Simulation summary

amorphous InGaZnO4 of low density (5.53 g/cm³), O atom (bonded to 1 In, 1 Ga and 2 Zn; 2.46 Å from the defect) at interstitial H (charge +1; as a hydroxyl; nearest metals Zn at 2.4 Å, Ga at 2.6 Å, Ga at 2.6 Å, In at 3.1 Å and Zn at 3.2 Å) / LAK on r2SCAN geometries (remark: such values missed their lab check; a learned potential made the glass) / C_Q(¹⁷O) -3.15 MHz